Calculated properties

| Crystal | Symmetry | Functional | Remark | Highest-frequency Γ mode without LO–TO splitting [1/cm] |
|---|---|---|---|---|
| Rb2CaCl2Br2 | I4/mmm | DFT (PBEsol) | without LO-TO splitting | 296 |
| TaNbN | P4/nmm | DFT (PBEsol) | without LO-TO splitting | 590 |
| Hf3S5Te | P31m | PET-MAD-S 1.6+D3(BJ) (machine-learned potential) | without LO-TO splitting | 317 |
| MnPtCoGe | F-43m | hybrid DFT (HSE06) | without LO-TO splitting | 238 |
| Zn7Al | Fm-3m | DFT (PBEsol) | without LO-TO splitting | 316 |
| TaPt6Ga | P4/mmm | DFT (PBEsol) | without LO-TO splitting | 184 |
| InAl3P2Sb2 | Cmm2 | DFT (PBEsol) | without LO-TO splitting | 376 |
| Rb2TeCl4Br2 | I4/mmm | optB88-vdW | without LO-TO splitting | 261 |
| Sc2MnCuAl4 | Amm2 | SevenNet-l3i5 (machine-learned potential) | without LO-TO splitting | 339 |
| PbZn4SSe4 | I-4m2 | PET-OMat-S (machine-learned potential) | without LO-TO splitting | 276 |
| WPd3Rh5 | Imm2 | SevenNet-l3i5 (machine-learned potential) | without LO-TO splitting | 204 |
| MnFeSn2 | P4/mmm | PET-OMat-S (machine-learned potential) | not the ground state; without LO-TO splitting | 237 |